First-principles data

Compound & Space group & System & Functional & Remark & Interatomic distance for the most elongated Al–Al neighbor pair under 55% tensile strain [Å] & Interatomic distance for the most elongated Al–Al neighbor pair under 57.5% tensile strain [Å] & Interatomic distance for the most elongated Al–Al neighbor pair under 60% tensile strain [Å] & Interatomic distance for the most elongated Al–Al neighbor pair under 62.5% tensile strain [Å] \\
\hline
cubic Al$_{2}$Pt & #225 & fluorite structure, [100] tension at a constant hydrostatic pressure of 4 GPa, other stress components relaxed, stress and strain relative to the hydrostatic state & r2SCAN & past the first instability in r2SCAN & 4.532 & 4.605 & 4.678 & 4.751 \\